Computed values

The C-Al pair (C(B)–Al(B)) in hexagonal boron nitride (C1-symmetric configuration, charge 0, at the experimental lattice) was studied in HSE, where its interatomic distance d_C–N from the defect C, averaged over 2 adjacent N atoms equals 1.386 Å.